Calculated properties

Task: estimate the r2SCAN+rVV10 shifted to the HSE06 gap result for C4H16B10 (No. 15).
Answer: refractive index at 589 nm (along b) 1.75, refractive index at 589 nm (along c) 1.76 and refractive index at 589 nm (perpendicular to the bc plane) 1.78

Q: What does r2SCAN shifted to the HSE06 gap give for Tl2MgF8 (No. 12)?
A: The refractive index at 589 nm (perpendicular to the ab plane) is 1.61, the refractive index at 589 nm (along b) is 1.62 and the refractive index at 589 nm (along a) is 1.67.

Task: estimate the r2SCAN shifted to the HSE06 gap result for Ba2PtSnO6 (No. 166).
Answer: refractive index at 589 nm (across c) 2.21 and refractive index at 589 nm (along c) 2.36

Task: estimate the r2SCAN+U shifted to the HSE06 gap result for Ba2MnV2O8(OH) (No. 11).
Answer: refractive index at 589 nm (along b) 1.99, refractive index at 589 nm (nearly perpendicular to the bc plane) 2.00 and refractive index at 589 nm (at 9° from c) 2.08

Task: estimate the r2SCAN shifted to the HSE06 gap result for NaPuF5 (No. 2).
Answer: refractive index at 589 nm (at 35° from a) 1.56, refractive index at 589 nm (at 25° from c) 1.58 and refractive index at 589 nm (at 45° from b) 1.60

Task: estimate the r2SCAN shifted to the HSE06 gap with spin–orbit coupling result for AcH2At (No. 164).
Answer: refractive index at 589 nm (across c) 2.43 and refractive index at 589 nm (along c) 2.48

Q: What does r2SCAN shifted to the HSE06 gap with spin–orbit coupling give for ordered Sr0.25Ca0.75Te (No. 65)?
A: The refractive index at 589 nm (along a) is 2.60, the refractive index at 589 nm (along b) is 2.59 and the refractive index at 589 nm (along c) is 2.59.

Q: What does r2SCAN+U shifted to the HSE06 gap give for Fe2Cr(PO4)3 (No. 167)?
A: The refractive index at 589 nm (across c) is 1.87 and the refractive index at 589 nm (along c) is 1.89.

Task: estimate the r2SCAN+rVV10 shifted to the HSE06 gap result for C10H10Cl2N2O2 (P21).
Answer: refractive index at 589 nm (at 42° from a) 1.72, refractive index at 589 nm (along b) 1.88 and refractive index at 589 nm (at 43° from c) 2.23

Q: What does r2SCAN+rVV10 shifted to the HSE06 gap give for CsYZnTe2Se (Cmcm)?
A: The refractive index at 589 nm (along a) is 2.90, the refractive index at 589 nm (along b) is 2.61 and the refractive index at 589 nm (along c) is 2.73.

Task: estimate the r2SCAN+rVV10 shifted to the HSE06 gap result for Rb4Ac3BiS8 (R-3m).
Answer: refractive index at 589 nm (across c) 2.41 and refractive index at 589 nm (along c) 2.25

Task: estimate the r2SCAN+rVV10 shifted to the HSE06 gap result for C26H22N4O10Zn2 (No. 2).
Answer: refractive index at 589 nm (at 39° from b) 1.61, refractive index at 589 nm (at 32° from c) 1.85 and refractive index at 589 nm (at 56° from a) 1.91

Q: What does r2SCAN+rVV10 shifted to the HSE06 gap give for K2AmCl6 (P21/c)?
A: The refractive index at 589 nm (along b) is 1.81, the refractive index at 589 nm (nearly perpendicular to the bc plane) is 1.81 and the refractive index at 589 nm (at 4° from c) is 2.21.

Q: What does r2SCAN shifted to the HSE06 gap give for YPdF7 (No. 14)?
A: The refractive index at 589 nm (nearly perpendicular to the ab plane) is 1.71, the refractive index at 589 nm (along b) is 1.71 and the refractive index at 589 nm (at 7° from a) is 1.73.

Task: estimate the r2SCAN shifted to the HSE06 gap result for KLaP2S6 (No. 14).
Answer: refractive index at 589 nm (along b) 2.29, refractive index at 589 nm (at 6° from a) 2.30 and refractive index at 589 nm (nearly perpendicular to the ab plane) 2.39

Q: What does r2SCAN shifted to the HSE06 gap with spin–orbit coupling give for Bi7Ti4TaO21 (No. 5)?
A: The refractive index at 589 nm (nearly perpendicular to the bc plane) is 2.47, the refractive index at 589 nm (along b) is 2.47 and the refractive index at 589 nm (at 3° from c) is 2.54.

Q: What does r2SCAN+rVV10 shifted to the HSE06 gap give for Hg2NpO4 (No. 2)?
A: The refractive index at 589 nm (at 27° from b) is 2.50, the refractive index at 589 nm (at 43° from c) is 3.08 and the refractive index at 589 nm (at 33° from a) is 3.25.

Task: estimate the r2SCAN+U shifted to the HSE06 gap result for BaNiFeF7 (No. 9).
Answer: refractive index at 589 nm (nearly perpendicular to the ab plane) 1.59, refractive index at 589 nm (along b) 1.61 and refractive index at 589 nm (at 10° from a) 1.63

Q: What does r2SCAN+U+rVV10 shifted to the HSE06 gap give for KAlVCl6 (P-31c)?
A: The refractive index at 589 nm (across c) is 1.74 and the refractive index at 589 nm (along c) is 1.70.

Q: What does r2SCAN+U shifted to the HSE06 gap give for MgMnV2O6 (No. 8)?
A: The refractive index at 589 nm (along b) is 2.05, the refractive index at 589 nm (nearly perpendicular to the ab plane) is 2.38 and the refractive index at 589 nm (at 6° from a) is 2.48.

Q: What does r2SCAN shifted to the HSE06 gap give for K2SrCu(NO2)6 (No. 69)?
A: The refractive index at 589 nm (along a) is 1.76, the refractive index at 589 nm (along b) is 1.76 and the refractive index at 589 nm (along c) is 1.67.

Q: What does r2SCAN shifted to the HSE06 gap give for AgAsO3 (No. 15)?
A: The refractive index at 589 nm (at 12° from c) is 1.90, the refractive index at 589 nm (along b) is 2.00 and the refractive index at 589 nm (at 23° from a) is 2.02.

Task: estimate the r2SCAN shifted to the HSE06 gap result for CeZnF6 (No. 148).
Answer: refractive index at 589 nm (across c) 1.58 and refractive index at 589 nm (along c) 1.60

Task: estimate the r2SCAN+rVV10 shifted to the HSE06 gap result for GdInCl6 (C2).
Answer: refractive index at 589 nm (perpendicular to the ab plane) 1.80, refractive index at 589 nm (along a) 1.84 and refractive index at 589 nm (along b) 1.84